Simulation summary

WMo4S4Se6 (Cm) was studied in MACE-MPA-0+D3(BJ) (machine-learned potential), where its G_VRH equals 39.70 GPa, its aggregate Young's modulus Y (VRH) equals 99.28 GPa and its ν (Hill average) equals 0.250.
Br4GeLa4Si (P2/m) was studied in PBEsol+D3(BJ)+SOC (remark: doubtful: the gap is so narrow that the bands may be inverted), where its electron effective mass equals 0.29 m_0.
Within SevenNet-l3i5 (machine-learned potential), Li replacing Pd (site 2 of 2) in α-NbPd3 (1 out of 27) is found to have a ΔE_sub of 0.65 eV.
Within rev-vdW-DF2, Br2Pb3SeTe (P-1) (remark: doubtful: it includes the strain energy of another functional's geometry) is found to have a heat of formation of -0.73 eV/atom.
Au replacing Pt in Cs3H5Pt (P4/mbm) (1 out of 4) was studied in mTASK, where its net spin magnetic moment per cell equals 0.999 μB and its highest spin moment of any atom equals 0.041 μB.
Within HSE06, a (001) slab of AuInTe2 (I-42m) (13.8 Å thick film) is found to have a mean NN distance of 2.645 angstrom, a vertical distance between the film's topmost and bottommost nuclei of 11.12 angstrom and a shortest nearest-neighbor distance of 2.569 angstrom.
Within PBEsol, the (100) surface of MnCo4 (I4/m) (8.2 Å film) is found to have a surface formation energy of 3.42 J m-2.
A (0001) slab of MnPt3 (P63/mmc) (11.2 Å thick film) was studied in CHGNet 0.3.0 (machine-learned potential), where its surface formation energy equals 0.75 J m-2.